[MoO3(C2H3O2)(C2H4O2)]− in water, distorted octahedral, singlet, ligand bound by 3 carboxyl O, protonated at carboxyl O; ligand, in any protonation state: acetate; B3LYP-D4/C-PCM with no outer waters; d_min(Mo–O_carboxyl): 2.213 Å; longest Mo–O(carboxyl) bond length: 2.441 Å; shortest bond length from Mo to oxo: 1.723 Å; longest bond length from Mo to oxo: 1.764 Å
aqueous [MoO2(C3H3O4)2(H2O)], distorted octahedral, singlet, ligand bound by 3 carboxyl O, protonated at carboxyl O ×2; ligand, in any protonation state: malonate; B3LYP-D4/C-PCM with no outer waters; d_min(Mo–O_carboxyl): 1.968 Å; longest Mo–O(carboxyl) bond length: 2.323 Å; length of the terminal Mo–oxo bond: 1.693 Å; distance between molybdenum and the coordinated water oxygen: 2.291 Å